Simulation summary

According to r2SCAN, RbCeSe4 (P4/nbm) has a heat of formation of -1.37 eV atom⁻¹.
According to r2SCAN, NaAl2 (Fd-3m) has a heat of formation of 0.04 eV atom⁻¹.
At the r2SCAN level, Cs2AgVS4 (Fddd) shows a heat of formation of -1.17 eV atom⁻¹.
At the r2SCAN+U level, FeVO4 (P-43m) shows a heat of formation of -1.95 eV atom⁻¹. In experiments on FeVO4 (P-1), the formation enthalpy is -277.72 kcal/mol (298 K).
At the HSE06+D3 level, Tl4SnSe3 (I4/mcm) shows a heat of formation of -0.38 eV atom⁻¹.
According to r2SCAN+rVV10, CaCuAs (P63/mmc) has a heat of formation of -0.95 eV atom⁻¹.
According to HSE06, Ba4In2Ti2O11 (Amm2) has a heat of formation of -2.67 eV atom⁻¹.
At the r2SCAN+rVV10 level, SeS3I (P-1) shows a heat of formation of 0.03 eV atom⁻¹.
According to PBE, KLaS2 (R-3m) has a heat of formation of -1.93 eV atom⁻¹.
At the HSEsol level, Rb2PtBr5 (I4/mmm) shows a heat of formation of -1.20 eV atom⁻¹.
According to r2SCAN, Ba2Nb5O8 (P4/mmm) has a heat of formation of -2.60 eV atom⁻¹.
According to r2SCAN, ZrZn2Al (P4/mmm) has a heat of formation of -0.43 eV atom⁻¹.
At the r2SCAN+rVV10 level, NaFePdF6 (R3) shows a heat of formation of -2.31 eV atom⁻¹.
At the r2SCAN level, LiPd2Zn (Fm-3m) (no spin) shows a heat of formation of -0.59 eV atom⁻¹.
According to r2SCAN, LiFeAs (I-4m2) has a heat of formation of -0.29 eV atom⁻¹.
At the r2SCAN level, BaMnGa (P4/nmm) shows a heat of formation of -0.29 eV atom⁻¹.